Calculated properties

At the r2SCAN level, Mn2SnO6 (space group Pbcn) shows a bulk modulus of 224 GPa.

According to r2SCAN, Sr₃Pd₄H₁₂ (space group P4/mmm) has a bulk modulus of 84 GPa.

According to r2SCAN+rVV10, HgCd₅Te₂Se₄ (space group C2) has a bulk modulus of 49 GPa.

According to r2SCAN, NaTh2Ga2Ge2N2 (space group P-3m1) has a bulk modulus of 49 GPa.

According to r2SCAN+rVV10, NaAcTeSe (space group R3m) has a bulk modulus of 31 GPa.

According to r2SCAN+rVV10, KNdTeSe (space group R3m) has a bulk modulus of 34 GPa.

According to r2SCAN, Cu₃Al₁₀Se₁₇ (space group C2) has a bulk modulus of 45 GPa.

At the r2SCAN level, NiAu2Pb6 (space group P-62m) shows a bulk modulus of 64 GPa.

According to r2SCAN+rVV10, TiNb₂S₆ (space group P6₃/mcm) has a bulk modulus of 47 GPa.

According to r2SCAN, Ba₂Sc₈Ir₅Cu₃ (space group I4/mmm) has a bulk modulus of 31 GPa.

At the r2SCAN level, Nd₃Ni₄As₄ (space group Immm) shows a bulk modulus of 114 GPa.

At the r2SCAN level, YRh₃Si₇ (space group R-3c) shows a bulk modulus of 167 GPa.

According to r2SCAN, InGaTa₄Te₄ (space group Pbam) has a bulk modulus of 30 GPa.

According to r2SCAN, Ru₃IrB₄ (space group P-6m2) has a bulk modulus of 327 GPa.

At the r2SCAN level, Ba₂Pt₃O₈ (space group R-3m) shows a bulk modulus of 118 GPa.

According to r2SCAN, Sc3TiTa4C8 (space group R-3m) has a bulk modulus of 257 GPa.